Computed values

Formula & Space group & Functional & Result & lab value \\
\hline
YZrPd₂ & Fm3̄m & DFT-PBE & incompressibility 110 GPa & - \\
RbAgUSe₃ & Cmcm & r2SCAN+rVV10 & enthalpy of formation -1.28 eV/atom & - \\
Ag₃Al₂Te₄I & P1 & r2SCANh & average volume per atom 31.7 Å³ per atom & - \\
FeNbF₆ & P1̄ & r2SCAN+U & net magnetization 0.38 μ_B/atom & - \\
LuMnSi & Pnma & r2SCAN with spin-orbit coupling, self-consistent & magnetic anisotropy constant K (r²SCAN, self-consistent) 0.86 MJ/m³; E_MCA per magnetic atom (self-consistent r2SCAN+SOC) 0.286 meV & - \\
wurtzite-stannite Ag₂HgSnS₄ & - & DFT-PBE & D_calc 5.42 g/cm³; energy relative to competing phases -14 meV atom⁻¹; cohesive energy of the solid 2.81 eV/atom; density of states at the Fermi energy 0.004 per eV per atom & Ag2HgSnS4 (orthorhombic): density = 5.774 g/cm³ (calculated from lattice parameters, X-ray) \\
CsRb₂F₆ & P3̄m1 & PBE0 & net magnetization 0.33 μ_B/atom & - \\
AlSbTe & C2/m & r2SCANh & enthalpy of formation -0.37 eV/atom & - \\